Simulation summary

Formula; Symmetry; System; Method; Remark; Result
tetragonal Cu2 Pd1 Pt1; P4/mmm, No. 123; -; EAM (force field); -; volume 13.0 Å³/atom
orthorhombic Ga2 Pt1 Zr1; Pnma, No. 62; (001) surface, 9.8 Å film; r²SCAN; -; calculated band gap 0.00 eV
1T-PtS2; -; Zn_Pt, 1 in 9; vdW-DF-cx; doubtful; net spin moment of the cell 0.000 μB
fluorite-type NiSi2; -; Cu_Si, 1 in 32; AM05; doubtful: it includes the strain energy of another functional's geometry; substitution energy -0.38 eV
rhombohedral Fe1 Ni6; R-3, No. 148; -; PBEsol; -; "transverse speed of sound in a polycrystal 3.394 km/s; elastic Debye temperature 515.4 K"
rhombohedral Be1 S3 Te2 Zn4; R3m, No. 160; (11-20) surface, 3.9 Å film; LDA; -; electron affinity 3.36 eV
rhombohedral Ba2 Nb2 O8 Pb1; R-3m, No. 166; -; r²SCAN; doubtful: the cell and its end members may not have kept one structure; energy of mixing from Ba3Nb2O8 and Pb3Nb2O8 in the R-3m structure 19.14 meV/atom
Hf6Zr2Mn; P-62m; Ti substituting for Zr, 1 in 6; HSEsol; -; density of states within about 0.4 eV of the Fermi level 0.881 states/eV per atom
C15 TaCo2; -; Ti_Co, 6.25% Ti; r²SCAN; -; "density of states within about 0.4 eV of the Fermi level 1.026 states/eV per atom; spin polarisation near the Fermi level 0.25 %; net spin moment of the cell 23.27 μB; largest spin moment on one atom 1.516 μB"
Ni2CuSn4; R-3m; (10-11) surface, 10.7 Å film; HSE12s; -; density of states within about 0.2 eV of the Fermi level 0.322 states/eV per atom
triclinic Be1 Cd4 S4 Se1; P1, No. 1; -; r²SCAN; -; "transverse speed of sound in a polycrystal 2.174 km/s; elastic Debye temperature 254.4 K"
orthorhombic N2 S1 Ti2; Cmc21, No. 36; -; r2SCAN+D3(BJ); -; "mean electronic relative permittivity 7.180; long-wavelength refractive index (mean over directions) 2.680"